DFT results

DFT-HSE06 gives Zn₂Al (Cmmm) (on the lattice of Ag2Al) (remark: without LO-TO splitting) a highest phonon wavenumber at q = 0 (without LO–TO splitting) of 219 cm^-1.
BEEF-vdW predicts that HfSnTe₄ (C2/m) has a V/N of 33.9 A^3/atom.
DFT-PBEsol gives SnGe₃Si₈ (P3m1) a V/N of 21.7 A^3/atom.
DFT-HSE06 gives Sr₂ZnPAs (Cmc2₁) a calculated Eg of 1.23 eV.
DFT-PBEsol gives PbSe2 (I4/mcm) (+0.75% biaxial strain in the (001) plane) a V/N of 26.3 A^3/atom.
DFT-PBEsol predicts that YAgSe₂ (C2) (remark: without LO-TO splitting) has a highest phonon wavenumber at q = 0 (without LO–TO splitting) of 195 cm^-1.
revTPSS predicts that Si2GeC (Cm) has a DOS within ~0.4 eV of EF of 0.071 states/eV per atom.
OFR2 predicts that ZnAsSe (P-3m1) has a calculated Eg of 0.00 eV.
WC gives delafossite LaCuO₂ (+2% uniaxial strain along [11-20]) a calculated Eg of 2.34 eV.
PET-OMat-S (machine-learned potential) gives ordered In₀.₅Ga₀.₅As₀.₂₅Sb₀.₇₅ (Pmm2) a compression modulus of 42 GPa.
BEEF-vdW gives RbVCl₆ (R3̄) an enthalpy of formation of -1.39 eV/atom.
DFT-PBEsol predicts that HfPdNi2Ge2 (P4mm) (+2% biaxial strain in the (001) plane) (remark: doubtful) has a Drude ħω_p (c-axis component) of 2.886 eV.
PET-OMAD-S (machine-learned potential) predicts that CuAu-ordered GaAs₀.₅Sb₀.₅ (remark: without LO-TO splitting) has a highest phonon wavenumber at q = 0 (without LO–TO splitting) of 237 cm^-1.
AM05 predicts that Cu₂CrGaO₄ (C2/m) has a largest on-site spin moment of 2.623 Bohr magnetons.
DFT-r2SCAN predicts that BaZrN₂ (P4/nmm) (remark: doubtful: two programs disagree under PBEsol) has a V/N of 18.3 A^3/atom.
DFT-PBEsol predicts that HgHf₂Ti (P4/mmm) (remark: without LO-TO splitting) has a highest phonon wavenumber at q = 0 (without LO–TO splitting) of 245 cm^-1.
PET-OMat-S (machine-learned potential) predicts that CoFe₄ (C2/m) has a V/N of 10.3 A^3/atom.
DFT-r2SCAN gives ordered In₀.₅Ga₀.₂₅Al₀.₂₅As₀.₇₅P₀.₂₅ (Cm) (+2% biaxial strain in the (001) plane) an energy relative to the unstrained structure of 7.260 meV/atom and a direction-averaged in-plane stress σip (positive for tension) of 2.296 GPa.
vdW-DF3-opt1 predicts that YScCuAg (F-43m) has a DOS within ~0.2 eV of EF of 0.676 states/eV per atom and an average Fermi velocity of 4.423 10⁵ m/s.
DFT (LDA) gives CaMg₂P₂ (P3̄m1) an electron effective mass of 0.39 m_0.
DFT-r2SCAN gives Ga₄AlAs₄N (P1) (remark: doubtful) a static εr of 13.7.
DFT-PBEsol gives Sc6Sn2C (P-3m1) a V/N of 20.0 A^3/atom.
BEEF-vdW predicts that Zr₂TaRh (Cmmm) has a DOS within ~0.4 eV of EF of 0.926 states/eV per atom.
DFT-r2SCAN gives KAsO3 (R-3) a volumetric mass density of 4.092 g/cc, a mean distance to the closest neighbouring atom of 1.984 angstrom, a unit cell dimension a of 4.982 angstrom, a lattice constant c of 18.35 angstrom and a K-site bond length averaged over the 3 nearest neighbours of 2.524 angstrom.